DFT results

monoclinic Rb2NbSe2S (space group C2/m) by r2SCAN+rVV10 → electrons per atom (filled shells, Rb 4p) 6.0, band centre from the valence band top (filled shells, Rb 4p) -11.30 eV, electrons per atom (filled shells, Nb 4d) 4.0, electrons per atom (filled shells, Se 4p) 4.8, band centre from the valence band top (filled shells, Se 4p) -2.30 eV, electrons per atom (filled shells, S 3p) 4.6
triclinic SrFe4O8 (space group P-1) by r2SCAN+U → elastic constant (C24) 0.5 GPa, elastic constant (C25) 1.7 GPa, elastic constant (C26) -4.5 GPa, elastic constant (C34) -3.5 GPa, elastic constant (C35) 1.6 GPa, elastic constant (C36) -1.1 GPa